compound	system	method	remark	shortest bond length Ir-Ir [Å]	longest bond length Ir-Ir [Å]	bond length Ir-C (to the adsorbate) [Å]	bond length Ir-Co (to the adsorbate) [Å]
clean Ir(111)	surface Ir atom (bonded to 9 Ir, and to C and Co of the adsorbate; 0.2 Å above the adsorbate-free surface's top heavy atom) beside intact adsorbed CoCp2, at a coverage of 0.98/nm²	r2SCAN+rVV10	partly dissociated, with a bond stretched by over 18%	2.71	2.83	2.21	2.54